Simulation summary

OsGe2 (C2/m), 189Os Mössbauer spectroscopy | r2SCAN meta-GGA | Os Mössbauer quadrupole coupling constant e²qQ: 16.23 mm/s | zz component of the Os electric-field-gradient tensor in its principal axis system: 22.8 ×10²¹ V/m² | electric field gradient asymmetry η at the osmium nucleus: 0.67
Os2ThB2 (Fddd), 189Os Mössbauer spectroscopy | r2SCAN meta-GGA | Os Mössbauer quadrupole coupling constant e²qQ: 23.46 mm/s | zz component of the Os electric-field-gradient tensor in its principal axis system: 32.9 ×10²¹ V/m² | electric field gradient asymmetry η at the osmium nucleus: 0.26
Os2K4OCl10 (I4/mmm), 189Os Mössbauer spectroscopy | r2SCAN+rVV10 | Os Mössbauer quadrupole coupling constant e²qQ: 3.98 mm/s | zz component of the Os electric-field-gradient tensor in its principal axis system: 5.58 ×10²¹ V/m² | electric field gradient asymmetry η at the osmium nucleus: 0.00
OsLi5O6 (C2/m), 189Os Mössbauer spectroscopy | r2SCAN meta-GGA | Os Mössbauer quadrupole coupling constant e²qQ: 8.66 mm/s | zz component of the Os electric-field-gradient tensor in its principal axis system: 12.2 ×10²¹ V/m² | electric field gradient asymmetry η at the osmium nucleus: 0.01
Os2AgF12 (P-1), 189Os Mössbauer spectroscopy | r2SCAN+rVV10 | Os Mössbauer quadrupole coupling constant e²qQ: -4.56 mm/s | zz component of the Os electric-field-gradient tensor in its principal axis system: -6.40 ×10²¹ V/m² | electric field gradient asymmetry η at the osmium nucleus: 0.76
Os (P63/mmc), 189Os Mössbauer spectroscopy | r2SCAN meta-GGA | Os Mössbauer quadrupole coupling constant e²qQ: -4.43 mm/s | zz component of the Os electric-field-gradient tensor in its principal axis system: -6.21 ×10²¹ V/m² | electric field gradient asymmetry η at the osmium nucleus: 0.00
Cs4OsO6 (R-3c), 189Os Mössbauer spectrum | r2SCAN meta-GGA | Os Mössbauer quadrupole coupling constant e²qQ: -1.50 mm/s | zz component of the Os electric-field-gradient tensor in its principal axis system: -2.10 ×10²¹ V/m² | electric field gradient asymmetry η at the osmium nucleus: 0.00
Os2B3 (P63/mmc), 189Os Mössbauer spectrum | r2SCAN meta-GGA | Os Mössbauer quadrupole coupling constant e²qQ: -11.21 mm/s | zz component of the Os electric-field-gradient tensor in its principal axis system: -15.7 ×10²¹ V/m² | electric field gradient asymmetry η at the osmium nucleus: 0.00
OsSr3N3 (P63/m), 189Os Mössbauer spectroscopy | r2SCAN meta-GGA | Os Mössbauer quadrupole coupling constant e²qQ: 22.17 mm/s | zz component of the Os electric-field-gradient tensor in its principal axis system: 31.1 ×10²¹ V/m² | electric field gradient asymmetry η at the osmium nucleus: 0.00
OsFr4O4 (I4/m), 189Os Mössbauer spectroscopy | r2SCAN+rVV10 | Os Mössbauer quadrupole coupling constant e²qQ: 21.27 mm/s | zz component of the Os electric-field-gradient tensor in its principal axis system: 29.9 ×10²¹ V/m² | electric field gradient asymmetry η at the osmium nucleus: 0.00
rutile OsO2, 189Os Mössbauer spectroscopy | r2SCAN meta-GGA | Os Mössbauer quadrupole coupling constant e²qQ: -18.59 mm/s | zz component of the Os electric-field-gradient tensor in its principal axis system: -26.1 ×10²¹ V/m² | electric field gradient asymmetry η at the osmium nucleus: 0.14
Os4ThAs12 (Im-3), 189Os Mössbauer spectroscopy | r2SCAN meta-GGA | Os Mössbauer quadrupole coupling constant e²qQ: 7.85 mm/s | zz component of the Os electric-field-gradient tensor in its principal axis system: 11.0 ×10²¹ V/m² | electric field gradient asymmetry η at the osmium nucleus: 0.00